Simulation summary

| crystal | symmetry | case | functional | remark | result |
|---|---|---|---|---|---|
| InAlAsSb | R3m, #160 | -0.5% uniaxial strain along [0001] | r²SCAN | - | computed energy band gap 0.42 eV |
| Mo4S4Se3Te | P3m1, #156 | - | PBE+D3(BJ) | doubtful: the gap is so narrow that the bands may be inverted | electron band mass 0.61 m_e |
| Mg3CdGe2Si2N8 | P1 | on the lattice of Mg3ZnGe2Si2N8 | r²SCAN | - | electron band mass 0.32 m_e |
| vanadium(III) oxyfluoride | P21/c, #14 | - | LDA | - | formation energy from the elements -2.70 eV atom⁻¹ |
| cesium potassium tin chloride (CsKSn2Cl6) | P4/mmm, #123 | - | GGA-PBEsol | - | calculated density 3.120 g cm⁻³; mean nearest-neighbour distance 2.963 angstrom; lattice parameter a 5.488 angstrom; cell length c 10.99 angstrom; mean distance between the potassium site and the 12 closest atoms 3.844 angstrom |
| chromium ruthenium oxide (CrRuO3) | R3c, #161 | - | vdW-DF-cx | not the ground state | magnetization M 0.00 Bohr magnetons per atom |
| CoPd3 | Pm-3m | on the lattice of Pd3Ir | SevenNet-l3i5 (machine-learned potential) | - | B_0 160 GPa |
| ordered Cd0.5Zn0.5Te | R3m, #160 | +2% uniaxial strain along [11-20], other dimensions held | GGA-PBE | - | electron band mass 0.06 m_e |
| KLaFeTaO6 | P4mm, #99 | - | HSE06 | not the ground state | magnetization M 0.50 Bohr magnetons per atom |
| Ho7Ni4In13 | P4/m | - | GGA-PBE | - | lattice parameter a 11.20 angstrom; cell length c 4.438 angstrom |
| Ga2NP | P3m1, #156 | -1.5% biaxial strain in the (0001) plane | GGA-PBE | - | lattice parameter a 3.499 angstrom; cell length c 5.939 angstrom; calculated density 4.864 g cm⁻³; mean nearest-neighbour distance 2.078 angstrom; distance from gallium to the closest atom in its first coordination shell 1.977 angstrom; distance from gallium to the furthest atom in its first coordination sphere 2.379 angstrom |
| cadmium mercury zinc telluride (Cd2HgZnTe4) | P3m1, #156 | - | Stillinger-Weber (force field) | - | cell volume per atom 32.4 A^3/atom |
| potassium lanthanum oxide (KLaO2) | R-3m, #166 | +2.4% biaxial strain in the (10-10) plane | LDA | - | ε_zz (z normal to the (10-10) plane) -1.389 % |
| YTaAg3Ga3 | P-4m2 | +1% biaxial strain in the (110) plane | GGA-PBE | - | computed energy band gap 0.00 eV |
| nickel indium antimonide (Ni3In2Sb2) | Cm, #8 | +1.5% biaxial strain in the (010) plane | GGA-PBE | - | density of states within about 0.2 eV of the Fermi energy 0.454 states/eV per atom; E_strained − E_unstrained 3.295 meV/atom; mean in-plane normal stress in the tension-positive convention 1.891 GPa |
| Ge2SbVO6 | Amm2, #38 | - | GGA-PBE | - | formation energy from the elements -1.46 eV atom⁻¹ |
| lithium tantalum niobium oxide (Li2TaNbO6) | Amm2, #38 | - | revPBE | - | cell volume per atom 14.9 A^3/atom |
| In3B2P3Sb2 | R3m, #160 | at 4 GPa | revPBE | - | computed energy band gap 0.00 eV |
| Al2GeO4F2 | Pnma | - | vdW-DF-C09 | doubtful: it includes the strain energy of another functional's geometry | formation energy from the elements -2.86 eV atom⁻¹ |
| B6N5P | P-6m2, #187 | at 2 GPa | MACE-MPA-0+D3(BJ) (machine-learned potential) | - | cell volume per atom 9.5 A^3/atom |
| Ga3Sb3Se4Te5 | Cm, #8 | - | PBE+D3(BJ) | - | calculated density 6.361 g cm⁻³; mean nearest-neighbour distance 2.735 angstrom; lattice parameter a 19.31 angstrom; cell parameter along the b axis 4.003 angstrom; cell length c 13.23 angstrom; conventional unit cell angle β 128.7 ° |
| NaLiCrO4 | Cmcm | +4.5% shear strain between [001] and [100] | optB88-vdW | - | computed lowest direct band-gap energy E_dir 2.629 eV |
| scandium gallium aluminum nitride (ScGaAl2N4) | Pm, #6 | - | HSE06 | - | computed energy band gap 4.54 eV |
| Cd2SeTe | R-3m | - | PW91 | doubtful: it includes the strain energy of another functional's geometry | formation energy from the elements -0.37 eV atom⁻¹ |